{"compound": "bare W(110) surface", "system": "reaction HfCp(NMe2)3 → C11H22HfN3* + H* (by C-H scission; HfCp(NMe2)3 = (cyclopentadienyl)tris(dimethylamido)hafnium) at a full inhibitor layer of trimethoxy(phenyl)silane (bound by SiPh(OMe)3 → SiC9H13O3* + ½ H2; 1.3 per nm²), simulation cell cross-section 1.48 nm²", "method": "r2SCAN+rVV10", "Bader atomic charge of the W atom taking part in the reaction, at the transition state [e]": 0.22, "Bader atomic charge of the C atom taking part in the reaction, at the transition state [e]": 0.23, "Bader atomic charge of the H atom taking part in the reaction, at the transition state [e]": -0.24}